Computed values

bismuth iridium oxide (Bi₂IrO₅) in C2/m, no. 12 | r2SCAN+rVV10 | net magnetization 0.00 Bohr magnetons per atom